First-principles data

r2SCAN+rVV10 gives the etch step *Mg + *OH + HF(g) + NH3(g) → *Mg-F + H2O(g) + NH3(g) (HF turning OH into H2O, with NH3 as the proton's relay) on hydroxylated MgO(111), 13.1 bridging OH/nm² (lateral cell size: 0.91 nm²) a change in zero-point energy on co-adsorption of the two molecules before they react of 0.15 eV.